Al6O12Sr4Te in #217, positive charge carriers (holes) | HSE06 + SOC (remark: The holes are so heavy that they may hop rather than move in bands, which the calculation assumes) | Seebeck coefficient (1e+18 cm⁻³ doping, 600 K) 780 μV/K | Seebeck coefficient (1e+19 cm⁻³ doping, 600 K) 582 μV/K | Seebeck coefficient (1e+20 cm⁻³ doping, 600 K) 382 μV/K | Seebeck coefficient (1e+21 cm⁻³ doping, 600 K) 176 μV/K
BaMo2TeO9 in P21 | r2SCAN | valence-band Fröhlich constant 7.58 | ⟨ħω_LO⟩ 47 meV
rhombohedral molybdenum diboride, calculated at 300 K | r2SCAN | third- to second-order force ratio F3/F2 in percent at classical thermal displacements 13 | percent 4-phonon contribution to τ⁻¹ of heat-carrying phonons 1 | percentage of lattice thermal conductivity from wave-like tunnelling 0.00
Mn2O6Ti in #162 | r²SCAN+U | energy above the convex hull 27 meV atom⁻¹ | crystallographic density Dx 4.92 g cm⁻³
columbite-type zinc metavanadate, positive charge carriers (holes) | r²SCAN + SOC | peak τ-scaled power factor σS²/τ at room temperature 23 ×10¹⁰ W/(m K² s) | peak τ-scaled power factor σS²/τ at 600 K 27 ×10¹⁰ W/(m K² s) | peak τ-scaled power factor σS²/τ at 900 K 27 ×10¹⁰ W/(m K² s)
Ca3N6SnZr2 in #12, calculated at 300 K | r2SCAN | frequency at 50% cumulative lattice thermal conductivity 79 cm^-1 | frequency at 90% cumulative lattice thermal conductivity 243 cm^-1
InGaO3 in R-3 | r2SCAN | compressive thermal stress along a per unit temperature rise in a fixed cell at room temperature 4.1 MPa/K | temperature derivative of thermal pressure in the b direction at room temperature 4.1 MPa/K | thermal pressure slope ∂Pth/∂T along c at room temperature 3.8 MPa/K
chalcopyrite silver aluminum diselenide, conduction-band electrons | HSE06 + SOC | peak τ-scaled power factor σS²/τ at room temperature 1.7 ×10¹⁰ W/(m K² s) | peak τ-scaled power factor σS²/τ at 600 K 4.5 ×10¹⁰ W/(m K² s) | peak τ-scaled power factor σS²/τ at 900 K 8.1 ×10¹⁰ W/(m K² s)
In4Pt4Y in #194 | r2SCAN | single-axis rms displacement u_rms (Y, 0 K) 0.037 angstrom | single-axis rms displacement u_rms (Pt, 0 K) 0.033 angstrom | single-axis rms displacement u_rms (In, 0 K) 0.037 angstrom
NaI·2H2O in #2, conduction-band electrons | HSE06 + SOC | Seebeck coefficient (1e+18 cm⁻³ doping, 900 K) -515 μV/K | Seebeck coefficient (1e+19 cm⁻³ doping, 900 K) -319 μV/K | Seebeck coefficient (1e+20 cm⁻³ doping, 900 K) -141 μV/K
BaO16Ti8 in #2 | HSE06 | ion-clamped dielectric constant 5.48 | refractive index 2.34 | refractive index anisotropy (Δn) 0.589 | sub-bandgap reflectance 0.161 | optical polarizability 43.9 Å³ per formula unit
GaS (gallium(II) sulfide) in #160 | r²SCAN+rVV10 | heat of formation -0.77 eV/atom [lab value: GaS (P63/mmc): formation enthalpy -196 kJ/mol]
Ca5O13V3 in #176 | r2SCAN | heat of formation -3.02 eV/atom
FOP in #4 | r²SCAN+rVV10 (remark: without LO-TO splitting) | highest-frequency Γ mode without LO–TO splitting 926 cm^-1
InSbSe in #6 | r²SCAN + SOC (remark: The undoped crystal's own electrons and holes change the coefficient by 10 μV/K or more up to 10¹⁸ per cm³ at 900 K, and the second set's often at heavier doping and lower temperature too. Those values hang on the gap, and on giving electrons and holes the same relaxation time. r2SCAN usually makes a gap too narrow. HSE06 gives these bands a gap of 1.30 eV) | 600 K intrinsic carrier concentration 1.7e+15 per cm³ | 900 K intrinsic carrier concentration 9.5e+16 per cm³
Bi6HfO16P2 in #5 | r2SCAN | frequency of the strongest IR mode 1118 cm^-1 | intensity of the strongest IR band 2846 km/mol | total IR intensity 25773 km/mol | highest infrared-active longitudinal optical mode frequency 1166 cm^-1
O6PdPt2Sr in #65 | r2SCAN | single-axis rms displacement u_rms (Sr, 0 K) 0.039 angstrom | single-axis rms displacement u_rms (Pd, 0 K) 0.031 angstrom | single-axis rms displacement u_rms (Pt, 0 K) 0.025 angstrom | single-axis rms displacement u_rms (O, 0 K) 0.050 angstrom
AlLa3S6 in #36 | r²SCAN and r²SCAN+rVV10 (remark: signs depend on the cell's orientation) | r33 (ionic) 0.73 pm/V | r23 (ionic) -0.75 pm/V | r13 (ionic) -0.63 pm/V | r51 (ionic) -0.55 pm/V | r42 (ionic) -0.33 pm/V
Al2Cu2STe3 in #5 | r²SCAN and r²SCAN+rVV10 | highest infrared-active longitudinal optical mode frequency 420 cm^-1
Pm2O3 (promethium sesquioxide) in #206 | r2SCAN | single-axis rms displacement u_rms (Pm, 0 K) 0.031 angstrom | single-axis rms displacement u_rms (O, 0 K) 0.056 angstrom
Tl2Mn3Cl8 in C2/m | r²SCAN+U+rVV10 | average phonon frequency of the Tl atoms 43 cm^-1 | average phonon frequency of the Mn atoms 148 cm^-1 | average phonon frequency of the Cl atoms 156 cm^-1
TiAs2O7 in P21/c | r2SCAN | highest infrared-active longitudinal optical mode frequency 1004 cm^-1
BaIrO3 (barium iridate) in #15 | r2SCAN | pressure derivative of the highest mode frequency 10.3 cm-1/GPa | mode Grüneisen parameter γ of the highest optical phonon 2.34 | B0 139 GPa
PtGeS in Pca21 | r2SCAN (remark: signs depend on the cell's orientation) | electronic contribution to the Pockels coefficient r33 0.93 pm/V | electronic contribution to the Pockels coefficient r51 -0.33 pm/V | electronic contribution to the Pockels coefficient r42 -0.34 pm/V | electronic contribution to the Pockels coefficient r13 -0.34 pm/V | electronic contribution to the Pockels coefficient r23 -0.35 pm/V